Simulation summary

We ran DFT-r2SCAN on GdZr2B6 [P63/mmc] and found that its density is 6.81 g/cm³, its cohesive energy is 6.69 eV/atom and its states at Fermi level is 0.17 per eV per atom. We ran DFT-r2SCAN on AuRbC₂ [#123] and found that its density is 4.86 g/cm³, its energy above competing phases is 309 meV/atom and its cohesive energy is 4.72 eV/atom.